At the r2SCAN+rVV10 level, the band of the symmetric Ru-Al stretch of Al bonded to two C and three Ru (mixed with the motion of the slab's own bonds; one mode per cell) at the reacting site after the step AlMe3 → AlMe2* + Me* on adsorbate-free Ru(0001) (1.0 nm² cell) (remark: not checked against measurements; the product may have lower forms) shows an IR band intensity per simulation cell (electric field along the surface normal) of 3.7 km/mol.
According to HSE06//r2SCAN+rVV10, the reaction O(surface) + F2(g) → 2 F(surface) + 1/2 O2(g) on initially clean rutile GeO2(110) with 3.7 O atoms per nm² each replaced by 2 F atoms (1.07 nm² cell) (remark: not checked against measurements; sensitive to the slab's thickness) has an average reaction energy from zero to this coverage of -4.35 eV.
According to r2SCAN with a full core hole, an O atom (neighbours Ga at 1.86 Å (which has 5 O), Zn at 1.89 Å (5 O), Zn at 1.90 Å (4 O); 3.94 Å from the defect) at an O vacancy (charge +2; the missing O was bonded to 3 In and 1 Zn; nearest metals Zn at 2.0 Å, In at 2.2 Å, In at 2.6 Å, Zn at 2.8 Å and In at 3.2 Å) in a-In–Ga–Zn–O with cation ratio In:Ga:Zn = 2:1:2 (1 eV broadening, energy scale calibrated to ZnO's measured peak) (remark: such values missed their lab check; a learned potential made the glass) has an O K-edge absorption onset at a cross section of 0.25 Mb of 532.12 eV, a centroid energy of the O K-edge absorption spectrum between 528 and 548 eV of 539.03 eV, an O K-edge NEXAFS peak position (1st of 6) of 534.5 eV, an O K-edge absorption peak energy (2nd of 6 peaks) of 536.5 eV, a position of the 3rd of 6 oxygen K-edge X-ray absorption peaks of 538.9 eV and a position of the 4th of 6 absorption peaks at the O K edge of 541.5 eV.
According to one-shot HSE06 on r2SCAN+rVV10 orbitals and geometries, a free-standing ZrO2 slab (parent phase: tetragonal P42/nmc, orientation: (101), cation layers: 6) (indexed on a 3.6 × 3.6 × 5.2 Å cell, 1×2 cell, bare, doped with 2 La for Zr and 1 O vacancy per 91 Å² cell, dopants in the outermost cation layer) (remark: not checked against measurements; the k-mesh can miss a band edge) has a dopant-side surface ionization potential of 7.39 eV, an ionization energy I of the face farther from the dopants of 8.06 eV, an electron affinity χ on the dopant side of 1.66 eV, an E_vac − E_CBM at the far surface of 2.33 eV and a calculated band gap (counting any surface states) of 5.73 eV.